{"formula": "tetragonal PtNiTi2Ge2", "sg": "P-4m2", "xc": "HSE06", "remark": "doubtful: it includes the strain energy of another functional's geometry", "ΔH_mix relative to TiPtGe (F-43m) and TiNiGe (F-43m) [meV atom⁻¹]": 24.32}
{"formula": "Y2Si3", "sg": "Imm2", "xc": "optB88-vdW", "formation energy [eV per atom]": -0.63}
{"formula": "cubic GaCoIrSc", "sg": "F-43m", "xc": "PBEsol", "frequency of the lowest Γ-point optical mode (negative values denote imaginary frequencies) [cm-1]": 177.6, "λe-ph": 0.045, "average distance an electron travels between collisions at 300 K [nm]": 53.06}
{"formula": "triclinic SnZn2SiSbP3", "sg": "P1", "xc": "PBEsol", "remark": "doubtful", "static dielectric constant κ": 15.8}
{"formula": "tetragonal Co3Hf5", "sg": "P4/mmm", "xc": "PBEsol+SOC", "D(E) averaged from about 0.2 eV below to about 0.2 eV above EF [states/eV per atom]": 0.912, "highest spin moment of any atom [μ_B]": 0.714, "largest orbital moment magnitude on any atom [μ_B]": 0.053}
{"formula": "monoclinic Sc2O3", "sg": "C2/m", "xc": "r²SCAN+D3(BJ)", "formation energy [eV per atom]": -3.83, "experimental value": "Sc2O3 (Ia-3): formation enthalpy -1909.9 kJ/mol (298 K)"}
{"formula": "triclinic La2TeSeO6F2", "sg": "P1", "xc": "r2SCAN", "cell volume per atom [A^3/atom]": 19.1}
{"formula": "tetragonal TiCu2Ag", "sg": "I-4m2", "xc": "OFR2", "remark": "doubtful: it includes the strain energy of another functional's geometry", "formation energy [eV per atom]": 0.06}
{"formula": "BaPbTe2", "sg": "R3m", "xc": "r2SCAN", "conduction-band effective mass [m0]": 0.25}
{"formula": "orthorhombic Ag2LiPd3Sc6", "sg": "Immm", "xc": "r²SCAN+D3(BJ)-ATM", "D(E) averaged from about 0.4 eV below to about 0.4 eV above EF [states/eV per atom]": 0.709, "ΔH_mix relative to Sc2PdAg (Fm-3m) and Sc2PdLi (Fm-3m) [meV atom⁻¹]": -2.019}
{"formula": "monoclinic BeBaGeO4", "sg": "Cm", "xc": "r2SCAN", "remark": "doubtful", "mh* (harmonic average over directions) [m0]": 2.156}
{"formula": "tetragonal ZnIrCu2", "sg": "P4/mmm", "xc": "PBEsol", "remark": "without LO-TO splitting", "highest optical phonon frequency at Γ [cm-1]": 244}
{"formula": "TiAgB", "sg": "Cmcm", "case": "-2.4% biaxial strain in the (100) plane", "xc": "PBEsol+DMFT", "maximum dynamically screened moment of a d shell in the paramagnetic state [μ_B]": 0.096, "maximum equal-time d-shell moment [μ_B]": 1.594, "ratio of the quasiparticle effective mass to the band mass": 1.117}
{"formula": "RuNiSi2", "sg": "P4mm", "xc": "HSEsol", "cell volume per atom [A^3/atom]": 11.9}
{"formula": "trigonal Nb3TaC2As2", "sg": "P3m1", "case": "on the lattice of TaNb3C2P2", "xc": "r2SCAN", "D(E) averaged from about 0.2 eV below to about 0.2 eV above EF [states/eV per atom]": 0.290}
{"formula": "orthorhombic Sn2Ba3O7", "sg": "Cmmm", "case": "+1% biaxial strain in the (001) plane", "xc": "r²SCAN+D3(BJ)", "average ε∞": 4.070, "n∞ (orientational average)": 2.017}
{"formula": "NaBeAs", "sg": "P-6m2", "xc": "SCAN", "formation energy [eV per atom]": -0.50}
{"formula": "rhombohedral CdPb4STe4", "sg": "R-3m", "case": "at 8 GPa", "xc": "CAM-B3LYP", "calculated minimum vertical band gap [eV]": 3.010}
{"formula": "hexagonal NiCuV", "sg": "P-6m2", "xc": "vdW-DF", "calculated energy band gap [eV]": 0.00}
{"formula": "cubic V4NbTa", "sg": "F-43m", "xc": "PBEsol", "cell volume per atom [A^3/atom]": 14.7}
{"formula": "monoclinic InTl2KBr4", "sg": "P2/m", "case": "-1.6% biaxial strain in the (100) plane", "xc": "r2SCAN", "average ε∞": 4.237, "n∞ (orientational average)": 2.058}
{"formula": "hexagonal Al2ScB6", "sg": "P6/mmm", "xc": "r2SCAN", "density [g/cm3]": 3.380, "average nearest-neighbor distance [Å]": 1.964, "lattice constant a [Å]": 5.265, "c [Å]": 3.352, "average of the 12 shortest interatomic distances from the Sc site [Å]": 2.435}
{"formula": "hexagonal Ga3Co2Ti3", "sg": "P-62m", "xc": "MACE-MPA-0 (machine-learned potential)", "elastic stiffness constant C44 [GPa]": 77.37, "Poisson's ratio (Hill)": 0.299, "isotropic aggregate VP [km s⁻¹]": 5.843, "vt (polycrystal) [km s⁻¹]": 3.129, "Debye temperature from elastic constants [K]": 429.0}
{"formula": "monoclinic Sc4GaInN6", "sg": "Cm", "xc": "PBEsol", "vt (polycrystal) [km s⁻¹]": 3.486, "Debye temperature from elastic constants [K]": 495.1}
{"formula": "rhombohedral NbNaO2", "sg": "R3m", "xc": "vdW-DF-cx", "mh* (harmonic average over directions) [m0]": 0.699}
{"formula": "orthorhombic InS", "sg": "Pnnm", "case": "+1% biaxial strain in the (001) plane, other dimensions held", "xc": "r2SCAN", "frequency of the lowest Γ-point optical mode (negative values denote imaginary frequencies) [cm-1]": 42.67, "average ε∞": 7.737, "n∞ (orientational average)": 2.782}
{"formula": "cubic RhW3", "sg": "Fm-3m", "xc": "r2SCAN", "cell volume per atom [A^3/atom]": 15.5}
{"formula": "cubic Cu3PSe4", "sg": "P-43m", "case": "+0.5% biaxial strain in the (001) plane", "xc": "PBEsol", "remark": "without LO-TO splitting", "highest optical phonon frequency at Γ [cm-1]": 307}
{"formula": "CoNi3Te8", "sg": "R-3", "xc": "vdW-DF-cx", "D(E) averaged from about 0.4 eV below to about 0.4 eV above EF [states/eV per atom]": 0.627}
{"formula": "monoclinic InPdAu4", "sg": "C2/m", "xc": "PET-OMat-S (machine-learned potential)", "VRH shear modulus G [GPa]": 17.73, "isotropic Young's modulus in the Voigt–Reuss–Hill (VRH) scheme [GPa]": 50.76, "Poisson's ratio (Hill)": 0.431, "isotropic aggregate VP [km s⁻¹]": 3.085, "vt (polycrystal) [km s⁻¹]": 1.071, "Debye temperature from elastic constants [K]": 138.1}
{"formula": "monoclinic Mg6SSe2Te3", "sg": "Pm", "case": "-1.2% biaxial strain in the (100) plane", "xc": "PBEsol", "static dielectric constant κ": 7.8}
{"formula": "KNa2Sb", "sg": "Fm-3m", "case": "-1.6% biaxial strain in the (001) plane", "xc": "LDA", "ΔE vs. the undeformed cell [meV atom⁻¹]": 2.009, "mean in-plane normal stress in the tension-positive convention [GPa]": -0.687}